Relaxed structures from a DFT study of Al(C2H5)3 adsorbed on Al/Rh-terminated RhAl(110) precovered with 15.8 Al per nm²

They can include metastable forms and reference structures, such as a clean host or a free molecule. Learned potentials proposed many of the starting structures, and made any amorphous part.

A slab (Al49C6H15Rh32), relaxed in rev-vdW-DF2 with the first 32 atoms held:
102
Lattice="10.3569 0 0 -3.4523 9.7646 0 0 0 27.5" pbc="T T F"
Rh 0.863 1.221 6
Al 3.452 1.221 6
Rh 6.042 1.221 6
Al 8.631 1.221 6
Al 0 3.662 6
Rh 2.589 3.662 6
Al 5.178 3.662 6
Rh 7.768 3.662 6
Rh -0.863 6.103 6
Al 1.726 6.103 6
Rh 4.315 6.103 6
Al 6.905 6.103 6
Al -1.726 8.544 6
Rh 0.863 8.544 6
Al 3.452 8.544 6
Rh 6.042 8.544 6
Al 0 0 8.114
Rh 2.589 0 8.114
Al 5.178 0 8.114
Rh 7.768 0 8.114
Rh -0.863 2.441 8.114
Al 1.726 2.441 8.114
Rh 4.315 2.441 8.114
Al 6.905 2.441 8.114
Al -1.726 4.882 8.114
Rh 0.863 4.882 8.114
Al 3.452 4.882 8.114
Rh 6.042 4.882 8.114
Rh -2.589 7.324 8.114
Al 0 7.324 8.114
Rh 2.589 7.324 8.114
Al 5.179 7.324 8.114
Rh 0.856 1.225 10.186
Al 3.463 1.232 10.239
Rh 6.039 1.222 10.237
Al 8.616 1.213 10.249
Al 0.002 3.663 10.209
Rh 2.599 3.653 10.222
Rh 7.746 3.67 10.207
Rh -0.858 6.101 10.192
Al 1.742 6.108 10.249
Rh 4.318 6.105 10.234
Al -1.732 8.536 10.211
Rh 0.889 8.534 10.201
Rh 6.03 8.55 10.225
Al 5.173 3.662 10.284
Al 6.897 6.103 10.253
Al 3.458 8.546 10.288
Al 0.016 0.046 12.323
Al 1.698 2.379 12.34
Rh -0.871 2.476 12.314
Al 6.868 2.47 12.32
Al -1.723 4.898 12.29
Rh 0.852 4.867 12.34
Al 3.473 4.853 12.315
Al 0.01 7.318 12.301
Al 5.172 7.354 12.329
Rh -0.859 9.737 12.271
Al 1.745 9.73 12.323
Rh -2.562 7.325 12.359
Rh 7.793 0.04 12.491
Rh 4.278 2.403 12.49
Rh 6.056 4.909 12.455
Rh 2.577 7.297 12.471
Al 0.074 3.62 14.435
Al -1.838 8.731 14.428
Al 3.602 0.673 14.53
Al 1.944 5.578 14.546
Al 8.423 1.885 14.565
Al 6.675 6.803 14.653
Al 2.891 3.12 14.786
Al 7.441 4.331 14.758
Al -0.935 6.188 14.765
Al 1.121 7.992 14.839
Al 5.752 9.257 14.833
Al 6.502 0.078 14.914
Al 5.55 2.473 14.93
Al 4.79 4.958 14.855
Al 3.835 7.392 14.882
Al 0.923 1.304 15.6
Al -0.153 3.319 17.175
H 2.978 4.52 17.324
H 7.772 2.333 17.493
H 7.391 4.873 17.543
H 7.166 8.912 17.579
H 1.975 0.977 17.715
C 0.898 1.24 17.701
H 0.747 5.633 17.792
H 9.329 0.256 18.088
C 8.441 3.004 18.06
C 0.049 0.049 18.175
C 0.966 4.625 18.193
C 2.483 4.44 18.307
C 7.701 4.299 18.434
H 0.876 2.025 18.487
H 2.755 3.454 18.72
H 8.689 2.452 18.989
H 6.784 4.102 19.016
H 8.332 4.972 19.036
H 2.95 5.2 18.957
H 0.519 4.615 19.207
H -3.195 9.563 19.228

A slab (Al49C6H15Rh32), relaxed in rev-vdW-DF2 with the first 32 atoms held:
102
Lattice="10.3569 0 0 -3.4523 9.7646 0 0 0 27.5" pbc="T T F"
Rh 0.863 1.221 6
Al 3.452 1.221 6
Rh 6.042 1.221 6
Al 8.631 1.221 6
Al 0 3.662 6
Rh 2.589 3.662 6
Al 5.178 3.662 6
Rh 7.768 3.662 6
Rh -0.863 6.103 6
Al 1.726 6.103 6
Rh 4.315 6.103 6
Al 6.905 6.103 6
Al -1.726 8.544 6
Rh 0.863 8.544 6
Al 3.452 8.544 6
Rh 6.042 8.544 6
Al 0 0 8.114
Rh 2.589 0 8.114
Al 5.178 0 8.114
Rh 7.768 0 8.114
Rh -0.863 2.441 8.114
Al 1.726 2.441 8.114
Rh 4.315 2.441 8.114
Al 6.905 2.441 8.114
Al -1.726 4.882 8.114
Rh 0.863 4.882 8.114
Al 3.452 4.882 8.114
Rh 6.042 4.882 8.114
Rh -2.589 7.324 8.114
Al 0 7.324 8.114
Rh 2.589 7.324 8.114
Al 5.179 7.324 8.114
Rh 0.853 1.229 10.222
Al 3.451 1.219 10.208
Rh 6.064 1.211 10.208
Al -0.01 3.651 10.239
Rh 2.595 3.658 10.185
Al 5.193 3.67 10.249
Rh 7.771 3.659 10.239
Rh -0.889 6.112 10.2
Al 1.732 6.112 10.211
Rh 4.327 6.097 10.224
Al -1.742 8.539 10.247
Rh 0.86 8.547 10.191
Rh 6.038 8.543 10.235
Al 8.636 1.219 10.286
Al 6.898 6.101 10.288
Al 3.46 8.544 10.255
Rh 2.6 0.015 12.335
Al 10.335 0.029 12.319
Rh 4.321 2.408 12.31
Al 6.939 2.41 12.319
Al 1.752 2.503 12.34
Al 3.435 4.836 12.321
Rh 0.859 4.911 12.271
Al 8.611 4.916 12.325
Al -0.009 7.331 12.293
Al 5.185 7.292 12.329
Al 1.725 9.75 12.296
Rh 2.564 7.322 12.36
Rh -0.826 2.478 12.491
Rh 6.015 4.841 12.493
Rh -2.579 7.349 12.466
Rh 4.302 9.735 12.466
Al 3.383 1.26 14.423
Al 1.834 5.918 14.429
Al -0.147 4.203 14.528
Al -1.94 9.067 14.544
Al 5.391 2.995 14.561
Al 3.68 7.844 14.656
Al 6.363 0.546 14.785
Al 0.561 1.758 14.798
Al 4.604 5.389 14.827
Al -1.123 6.647 14.813
Al 0.927 8.458 14.758
Al 8.256 2.405 14.915
Al 7.308 4.801 14.925
Al 6.524 7.253 14.879
Al 5.569 9.685 14.878
Al 2.532 3.581 15.597
Al 3.52 1.51 17.154
H -0.297 8.128 17.44
H 1.323 0.139 17.552
H 5.857 2.582 17.622
H 3.254 5.717 17.566
C 2.569 3.638 17.695
H 1.498 3.923 17.728
H 5.904 0.833 17.767
C 5.298 1.722 18.032
C 2.274 0.265 18.1
H 4.522 4.576 18.057
C 3.452 4.809 18.159
C -0.547 8.656 18.377
H 2.589 2.857 18.483
H -1.221 7.991 18.943
H 0.389 8.742 18.954
H 1.998 0.738 19.062
H 3.262 5.064 19.215
C 5.2 1.832 19.564
H 4.654 2.737 19.875
H 4.673 0.971 20.004
H 6.194 1.881 20.039

A slab (Al49C6H15Rh32), relaxed in rev-vdW-DF2 with the first 32 atoms held:
102
Lattice="10.3569 0 0 -3.4523 9.7646 0 0 0 27.5" pbc="T T F"
Rh 0.863 1.221 6
Al 3.452 1.221 6
Rh 6.042 1.221 6
Al 8.631 1.221 6
Al 0 3.662 6
Rh 2.589 3.662 6
Al 5.178 3.662 6
Rh 7.768 3.662 6
Rh -0.863 6.103 6
Al 1.726 6.103 6
Rh 4.315 6.103 6
Al 6.905 6.103 6
Al -1.726 8.544 6
Rh 0.863 8.544 6
Al 3.452 8.544 6
Rh 6.042 8.544 6
Al 0 0 8.114
Rh 2.589 0 8.114
Al 5.178 0 8.114
Rh 7.768 0 8.114
Rh -0.863 2.441 8.114
Al 1.726 2.441 8.114
Rh 4.315 2.441 8.114
Al 6.905 2.441 8.114
Al -1.726 4.882 8.114
Rh 0.863 4.882 8.114
Al 3.452 4.882 8.114
Rh 6.042 4.882 8.114
Rh -2.589 7.324 8.114
Al 0 7.324 8.114
Rh 2.589 7.324 8.114
Al 5.179 7.324 8.114
Rh 0.865 1.22 10.239
Al 3.442 1.21 10.237
Rh 6.049 1.217 10.185
Al 8.646 1.23 10.25
Rh 2.563 3.671 10.2
Al 5.186 3.671 10.211
Rh 7.78 3.655 10.227
Rh -0.867 6.101 10.235
Al 1.71 6.098 10.246
Rh 4.313 6.105 10.191
Al 3.45 8.543 10.207
Rh 6.063 8.535 10.207
Rh 0.853 8.552 10.222
Al -0.007 3.659 10.289
Al 6.913 6.103 10.256
Al -1.721 8.542 10.285
Al 5.205 0.061 12.339
Al 6.888 2.394 12.327
Al 1.705 2.475 12.325
Rh 4.311 2.47 12.267
Al 3.445 4.889 12.292
Al 8.635 4.852 12.331
Rh 2.6 7.338 12.336
Al 5.178 7.308 12.296
Al -0.022 7.351 12.319
Al -3.418 9.734 12.317
Rh 4.322 9.73 12.307
Rh 6.018 4.881 12.365
Rh 2.626 0.037 12.486
Rh 9.467 2.399 12.504
Rh 0.875 4.906 12.464
Rh 7.755 7.296 12.462
Al 5.284 3.472 14.429
Al 3.38 8.584 14.422
Al 3.31 1.751 14.518
Al 1.514 6.617 14.544
Al 8.843 0.55 14.558
Al 7.13 5.394 14.67
Al 2.331 4.195 14.806
Al 4.378 6.015 14.76
Al 6.364 7.864 14.78
Al 0.558 9.069 14.786
Al 0.405 2.349 14.944
Al 8.051 2.939 14.853
Al -0.379 4.799 14.865
Al -1.338 7.232 14.877
Al -2.099 9.719 14.91
Al 5.966 1.135 15.6
Al 3.472 8.806 17.152
H 2.869 5.704 17.488
H 1.184 7.608 17.622
H 5.872 9.732 17.564
C 6.005 1.191 17.694
H 3.973 2.009 17.684
H 6.484 2.192 17.677
H 5.833 7.979 17.701
C 5.284 8.898 17.989
C 2.158 7.678 18.14
H 4.056 0.325 18.221
C 4.579 1.292 18.26
H 6.647 0.685 18.445
C 2.701 6.267 18.423
H 2.005 5.666 19.033
H 3.664 6.295 18.958
H 1.949 8.19 19.099
H 4.586 1.629 19.309
C 5.256 9.009 19.524
H 8.246 0.188 19.859
H 4.683 8.19 19.986
H 6.269 8.984 19.959

A slab (Al49C6H15Rh32), relaxed in rev-vdW-DF2 with the first 32 atoms held:
102
Lattice="10.3569 0 0 -3.4523 9.7646 0 0 0 27.5" pbc="T T F"
Rh 0.863 1.221 6
Al 3.452 1.221 6
Rh 6.042 1.221 6
Al 8.631 1.221 6
Al 0 3.662 6
Rh 2.589 3.662 6
Al 5.178 3.662 6
Rh 7.768 3.662 6
Rh -0.863 6.103 6
Al 1.726 6.103 6
Rh 4.315 6.103 6
Al 6.905 6.103 6
Al -1.726 8.544 6
Rh 0.863 8.544 6
Al 3.452 8.544 6
Rh 6.042 8.544 6
Al 0 0 8.114
Rh 2.589 0 8.114
Al 5.178 0 8.114
Rh 7.768 0 8.114
Rh -0.863 2.441 8.114
Al 1.726 2.441 8.114
Rh 4.315 2.441 8.114
Al 6.905 2.441 8.114
Al -1.726 4.882 8.114
Rh 0.863 4.882 8.114
Al 3.452 4.882 8.114
Rh 6.042 4.882 8.114
Rh -2.589 7.324 8.114
Al 0 7.324 8.114
Rh 2.589 7.324 8.114
Al 5.179 7.324 8.114
Rh 0.845 1.229 10.225
Al 3.446 1.213 10.209
Rh 6.069 1.212 10.202
Al -0.017 3.651 10.243
Rh 2.59 3.661 10.182
Al 5.19 3.67 10.24
Rh 7.761 3.666 10.244
Rh -0.893 6.115 10.204
Al 1.73 6.107 10.205
Rh 4.338 6.09 10.225
Rh 0.863 8.544 10.189
Al 3.468 8.548 10.248
Rh 6.043 8.545 10.239
Al 8.636 1.222 10.29
Al 6.901 6.106 10.293
Al -1.739 8.543 10.256
Al -0.009 0.031 12.334
Rh 2.608 0.009 12.346
Rh 4.319 2.41 12.28
Al 6.931 2.404 12.322
Al 1.738 2.494 12.325
Al 3.419 4.827 12.329
Rh 0.855 4.913 12.275
Al 8.611 4.917 12.321
Al 0.002 7.339 12.299
Rh 2.581 7.311 12.326
Al 5.192 7.299 12.327
Al 1.729 9.748 12.291
Rh -0.844 2.479 12.505
Rh 5.997 4.831 12.538
Rh -2.579 7.347 12.486
Rh 4.304 9.741 12.475
Al 3.344 1.368 14.426
Al 1.811 6.024 14.415
Al 5.333 3.096 14.527
Al -0.152 4.286 14.55
Al 3.638 7.988 14.588
Al -1.923 9.181 14.628
Al 6.327 0.666 14.784
Al 0.574 1.857 14.831
Al 4.597 5.562 14.787
Al -1.122 6.738 14.825
Al 0.858 8.586 14.768
Al 9.009 0.023 14.893
Al 8.25 2.499 14.949
Al 7.327 4.906 14.887
Al 6.534 7.365 14.886
Al 2.579 3.711 15.574
Al 4.831 3.943 17.222
H 4.487 0.7 17.307
H 6.619 2.14 17.637
H 0.846 5.096 17.574
H 4.82 6.571 17.632
H 1.904 2.838 17.667
C 2.557 3.735 17.689
H 7.306 5.96 17.73
C 5.658 2.366 18.135
H 2.346 5.892 18.066
C 1.764 4.964 18.167
C 5.172 5.676 18.173
C 4.834 1.08 18.283
H 3.257 3.429 18.496
C 6.637 5.856 18.6
H 5.41 0.269 18.76
H 3.932 1.237 18.896
H 5.939 2.741 19.139
H 4.535 5.613 19.078
H 1.466 4.864 19.223
H 7.002 4.997 19.186
H 6.778 6.758 19.219

A slab (Al49C6H15Rh32), relaxed in rev-vdW-DF2 with the first 32 atoms held:
102
Lattice="10.3569 0 0 -3.4523 9.7646 0 0 0 27.5" pbc="T T F"
Rh 0.863 1.221 6
Al 3.452 1.221 6
Rh 6.042 1.221 6
Al 8.631 1.221 6
Al 0 3.662 6
Rh 2.589 3.662 6
Al 5.178 3.662 6
Rh 7.768 3.662 6
Rh -0.863 6.103 6
Al 1.726 6.103 6
Rh 4.315 6.103 6
Al 6.905 6.103 6
Al -1.726 8.544 6
Rh 0.863 8.544 6
Al 3.452 8.544 6
Rh 6.042 8.544 6
Al 0 0 8.114
Rh 2.589 0 8.114
Al 5.178 0 8.114
Rh 7.768 0 8.114
Rh -0.863 2.441 8.114
Al 1.726 2.441 8.114
Rh 4.315 2.441 8.114
Al 6.905 2.441 8.114
Al -1.726 4.882 8.114
Rh 0.863 4.882 8.114
Al 3.452 4.882 8.114
Rh 6.042 4.882 8.114
Rh -2.589 7.324 8.114
Al 0 7.324 8.114
Rh 2.589 7.324 8.114
Al 5.179 7.324 8.114
Rh 0.851 1.227 10.225
Al 3.447 1.212 10.211
Rh 6.067 1.211 10.201
Al -0.015 3.654 10.249
Rh 2.582 3.666 10.186
Al 5.189 3.673 10.239
Rh 7.765 3.663 10.237
Rh -0.885 6.112 10.207
Al 1.727 6.104 10.209
Rh 4.325 6.094 10.222
Rh 0.868 8.542 10.191
Al 3.468 8.549 10.249
Rh 6.044 8.546 10.235
Al 8.637 1.222 10.288
Al 6.899 6.103 10.284
Al -1.733 8.544 10.253
Al -0.007 0.031 12.329
Rh 4.319 2.413 12.271
Al 6.923 2.406 12.323
Al 1.742 2.487 12.323
Al 3.424 4.82 12.34
Rh 0.855 4.917 12.314
Al 8.594 4.911 12.32
Al 0.003 7.34 12.29
Rh 2.578 7.308 12.339
Al 5.199 7.294 12.315
Al 1.736 9.759 12.301
Rh 2.616 0.001 12.359
Rh -0.838 2.481 12.491
Rh 6.004 4.844 12.49
Rh -2.575 7.35 12.455
Rh 4.303 9.738 12.471
Al 3.34 1.407 14.428
Al 1.801 6.061 14.435
Al 5.328 3.113 14.53
Al 3.67 8.019 14.545
Al -0.207 4.326 14.565
Al -1.956 9.243 14.653
Al 6.299 0.668 14.839
Al 0.574 1.933 14.833
Al 4.616 5.561 14.787
Al -1.19 6.772 14.757
Al 0.79 8.629 14.765
Al 9.013 0.067 14.882
Al 8.228 2.518 14.913
Al 7.276 4.913 14.93
Al 6.516 7.397 14.854
Al 2.648 3.744 15.6
Al 1.55 5.748 17.173
H 4.665 6.984 17.32
H -0.873 4.742 17.49
H -1.278 7.276 17.546
H 2.006 1.582 17.579
H 3.701 3.429 17.715
C 2.622 3.681 17.701
H 2.422 8.073 17.792
H 0.706 2.677 18.09
C -0.21 5.417 18.058
C 1.785 2.482 18.176
C 2.654 7.067 18.192
C 4.174 6.9 18.304
C -0.96 6.705 18.436
H 2.592 4.465 18.486
H 4.457 5.918 18.717
H 0.044 4.865 18.985
H -1.873 6.5 19.021
H -0.333 7.383 19.036
H 4.633 7.667 18.951
H 1.997 2.233 19.229
H 2.209 7.051 19.207

A slab (Al48Rh32), relaxed in rev-vdW-DF2 with the first 32 atoms held:
80
Lattice="10.3569 0 0 -3.4523 9.7646 0 0 0 27.5" pbc="T T F"
Rh 0.863 1.221 6
Al 3.452 1.221 6
Rh 6.042 1.221 6
Al 8.631 1.221 6
Al 0 3.662 6
Rh 2.589 3.662 6
Al 5.178 3.662 6
Rh 7.768 3.662 6
Rh -0.863 6.103 6
Al 1.726 6.103 6
Rh 4.315 6.103 6
Al 6.905 6.103 6
Al -1.726 8.544 6
Rh 0.863 8.544 6
Al 3.452 8.544 6
Rh 6.042 8.544 6
Al 0 0 8.114
Rh 2.589 0 8.114
Al 5.178 0 8.114
Rh 7.768 0 8.114
Rh -0.863 2.441 8.114
Al 1.726 2.441 8.114
Rh 4.315 2.441 8.114
Al 6.905 2.441 8.114
Al -1.726 4.882 8.114
Rh 0.863 4.882 8.114
Al 3.452 4.882 8.114
Rh 6.042 4.882 8.114
Rh -2.589 7.324 8.114
Al 0 7.324 8.114
Rh 2.589 7.324 8.114
Al 5.179 7.324 8.114
Rh 0.851 1.224 10.196
Al 3.463 1.232 10.226
Rh 6.051 1.219 10.226
Al -0.012 3.649 10.228
Rh 2.601 3.658 10.195
Rh 7.76 3.661 10.227
Rh -0.876 6.106 10.196
Al 1.737 6.114 10.226
Rh 4.325 6.101 10.226
Al -1.738 8.532 10.228
Rh 0.874 8.54 10.195
Rh 6.034 8.543 10.227
Al 8.627 1.218 10.275
Al 5.184 3.663 10.272
Al 6.901 6.101 10.275
Al 3.458 8.545 10.272
Al -0.001 0.022 12.311
Rh 2.59 0.001 12.28
Al 1.727 2.442 12.305
Al 6.908 2.437 12.336
Al -1.727 4.905 12.311
Rh 0.863 4.883 12.28
Al 3.454 4.859 12.309
Al 0.001 7.325 12.305
Al 5.181 7.319 12.336
Al 1.727 9.741 12.309
Rh 4.299 2.431 12.415
Rh -0.847 2.451 12.425
Rh -2.573 7.334 12.425
Rh 2.573 7.313 12.415
Rh 6.042 4.878 12.458
Rh 4.316 9.76 12.458
Al 3.573 0.903 14.476
Al -0.121 4.01 14.485
Al 1.847 5.785 14.476
Al -1.847 8.892 14.485
Al 6.441 0.317 14.827
Al 0.682 1.573 14.819
Al 8.338 2.188 14.82
Al 5.472 2.736 14.793
Al 2.769 3.341 14.819
Al 7.367 4.606 14.836
Al 4.715 5.199 14.827
Al -1.044 6.455 14.82
Al 6.611 7.07 14.82
Al 3.745 7.618 14.793
Al 1.043 8.224 14.818
Al 5.641 9.488 14.836
